{"formula": "RbHgCl2F", "sg": "P21/m, no. 11", "xc": "r2SCAN+rVV10", "effective hole mass parallel to b [m0]": 2.0, "hole effective mass along c [m0]": 4.2, "mh* (⊥ bc plane) [m0]": 40}
{"formula": "Mg2PSe", "sg": "R3m, no. 160", "xc": "r²SCAN", "mh* (ab plane) [m0]": 0.72}
{"formula": "K3Sm3ThSe8", "sg": "R-3m", "xc": "r2SCAN+rVV10", "mh* (ab plane) [m0]": 0.69, "hole effective mass along c [m0]": 7.2}
{"formula": "RbNa2Mn3(P2O7)2Cl", "sg": "C2/c, no. 15", "xc": "r2SCAN+U", "effective hole mass parallel to b [m0]": 42}
{"formula": "C7H6Cl4N2O2", "sg": "Cc, no. 9", "xc": "r2SCAN+rVV10", "mh* (27° from a) [m0]": 5.3, "mh* at 3° from [101] [m0]": 14, "effective hole mass parallel to b [m0]": 32}
{"formula": "LiFeSe4O10", "sg": "Pnc2", "xc": "r2SCAN+U", "hole mass along the a-axis [m0]": 0.64, "hole effective mass along c [m0]": 2.6, "effective hole mass parallel to b [m0]": 4.8}
{"formula": "Sr4CoRe2O12", "sg": "R-3m", "xc": "r2SCAN+U", "mh* (ab plane) [m0]": 4.2}
{"formula": "AgCoF4", "sg": "Cmmm, no. 65", "xc": "r2SCAN+U", "effective hole mass parallel to b [m0]": 1.8, "hole effective mass along c [m0]": 6.5, "hole mass along the a-axis [m0]": 7.4}